Calculated properties

With PBEsol, we obtain for GaAlPBi [P3m1] a heat of formation of -0.1 eV atom⁻¹. Calculations on CaCuGe [P6$_3$/mmc] with SevenNet-0 (machine-learned potential) (remark: doubtful: it relaxed to a cell whose proportions differ from the given one's by over 8%) yield a heat of formation of -0.5 eV atom⁻¹. Calculations on BaIrNiCu [R3m] with rMS-RPBEl yield a heat of formation of 0.0 eV atom⁻¹. With r2SCAN+rVV10, we obtain for Hf$_3$Fe$_2$CoPt$_6$ [C2/m] (remark: doubtful: it includes the strain energy of another functional's geometry) a heat of formation of -0.8 eV atom⁻¹.